Simulation summary

Q: What does a mean-field microkinetic model on rev-vdW-DF2 (worse than guessing on published processes) give for thermal ALD of RuSi on Ru/Si-terminated CsCl-type RuSi(110) from [RuCl2(CO)3]2, then SiH4 (doses: 10 Pa for 2 s then 100 Pa for 10 s, with 5 s purges) (remark: this model missed its lab check; growth from the precursor alone may be false; the model has no sink for the precursor's carbon, so any that stays limits growth; some by-products' volatility is assumed; self-limited growth, off the film's composition, with solid SiC favoured)?
A: The net growth per cycle (GPC) of Ru at 100 °C is 0.76 atoms/nm² and the net growth per cycle (GPC) of Si at 100 °C is 1.1 atoms/nm².

Q: What does a mean-field microkinetic model on optB88-vdW//rev-vdW-DF2 (worse than guessing on published processes) give for thermal ALD of Ru on Ru(0001) from Ru(MeCp)2, then O2, then H2 (doses: 10 Pa for 2 s then 100 Pa for 10 s then 100 Pa for 10 s, with 5 s purges) (remark: this model missed its lab check; the model has no sink for the precursor's carbon, so any that stays limits growth; self-limited growth)?
A: The net growth per cycle (GPC) of Ru at 200 °C is 0.24 atoms/nm², the net growth per cycle (GPC) of Ru at 300 °C is 1.5 atoms/nm² and the net growth per cycle (GPC) of Ru at 400 °C is 1.3 atoms/nm².